Calculated properties

Formula	Symmetry	Case	lab value	Method	Remark	Highest zone-center phonon frequency [cm⁻¹]
gamma-gallium(II) selenide	R3m	uniaxial strain ε = -0.8% along [11-20]	unstrained GaSe (γ, R3m): highest zone-centre phonon 307.4 cm⁻¹ (single crystal, 298 K, A1 mode, Raman scattering)	r2SCAN+D3(BJ)	without LO-TO splitting	312